DFT results

Calculations on La2Te2HF (P-6m2) with DD-r2SCANH yield a calculated band-gap energy of 2.53 eV.
With HSE, we obtain for LiSnNO (Pmmn, No. 59) a calculated band-gap energy of 2.37 eV.